Formula	Space group	Case	Functional	Remark	Result
α-quartz SiO2	P3221	Al on Si's site next to F on O's site, charge -1, spin 1/2, about C1 symmetry, nucleus: O with 2 Si at 1.60 to 1.65 Å, 1.65 Å from the atom with the most spin	r2SCAN on HSE06 geometries	this charge is never the stable one	eQV_zz/h at the ¹⁷O nucleus -5.51 MHz; net spin within the atom's Voronoi cell 0.026 electrons
monoclinic hafnium oxide	-	interstitial Ru, charge -1, spin 1/2, about C1 symmetry, nucleus: O with 1 Ru at 2.11 Å and 4 Hf at 2.13 to 2.35 Å, 2.11 Å from the atom with the most spin	r2SCAN on HSE06 geometries	this charge is never the stable one	eQV_zz/h at the ¹⁷O nucleus -2.57 MHz; net spin within the atom's Voronoi cell 0.003 electrons
m-zirconia	-	O monovacancy next to interstitial H, charge -2, spin 1/2, on the O site with 4 Zr at a mean 2.21 Å, about C1 symmetry, nucleus: O with 4 Zr at 2.10 to 2.31 Å and 1 H at 2.27 Å, 4.05 Å from the atom with the most spin	PBEsol on HSE06 geometries	the sign means little, as η is near 1	eQV_zz/h at the ¹⁷O nucleus -0.83 MHz
alpha-alumina	#167	Mg-on-Al substitution, charge +1, spin 1, about C1 symmetry, nucleus: O with 3 Al at 1.84 to 1.92 Å and 1 Mg at 1.96 Å, 4.25 Å from the atom with the most spin	PBEsol on HSE06 geometries	the sign means little, as η is near 1	eQV_zz/h at the ¹⁷O nucleus 1.54 MHz
InGaZnO4 (IGZO)	#10	antisite Zn on the Ga sublattice next to antisite Zn on the Ga sublattice, Ga and Zn ordered in rows, charge 0, spin 1, about C2h symmetry, nucleus: O with 1 Zn at 1.93 Å and 3 In at 2.17 to 2.20 Å, 2.92 Å from the atom with the most spin, mean of 2 alike	r2SCAN on HSE06 geometries	-	eQV_zz/h at the ¹⁷O nucleus -1.44 MHz; net spin within the atom's Voronoi cell 0.067 electrons
wurtzite ZnO	P63mc	interstitial N, charge +2, spin 1/2, about Cs symmetry, nucleus: O with 1 N at 1.36 Å and 1 Zn at 2.04 Å, 1.36 Å from the atom with the most spin	r2SCAN on HSE06 geometries	this charge is never the stable one	eQV_zz/h at the ¹⁷O nucleus -11.2 MHz; net spin within the atom's Voronoi cell 0.134 electrons